Simulation summary

Within PET-OMat-S (machine-learned potential), TaPtGa in No. 194 is found to have a shear modulus (Hill average) of 62.82 GPa, a Young's modulus (Hill average) of 170.0 GPa, an elastic constant C11 of 317.1 GPa, an elastic constant C12 of 156.0 GPa, an elastic constant C13 of 139.2 GPa and an elastic constant C33 of 248.8 GPa. MgCu₂In₂S₅ in No. 8 was studied in GGA-PBEsol, where its volume equals 21 Å³/atom.